Simulation summary

* rutile titanium dioxide in No. 136, Pt$_{Ti}$, charge +1, spin 1/2, about C1 symmetry, nucleus: Pt with 6 O at 1.90 to 1.99 Å, part of the defect, 1.9 Å from the atom with the most spin: HSE (remark: transition-metal guests' couplings missed their lab check; the orbital term is left out, and may be large) anisotropic ¹⁹⁵Pt hyperfine coupling constant b (A∥ = a + 2b) -143 MHz